[HSE06] GeCu₂O₄ in Fddd, Pd_Cu center, 1 in 8: calculated widest DOS gap near the Fermi level EF = 2.879 eV, calculated HOMO-LUMO gap = 2.879 eV, total spin moment ms of the cell = 1 μ_B, maximum atom-resolved spin moment = 0.763 μ_B
[PBEsol] FeAsO₄ in Pmn2₁ (remark: not the ground state): calculated widest DOS gap near the Fermi level EF = 0.255 eV, calculated HOMO-LUMO gap = 0.255 eV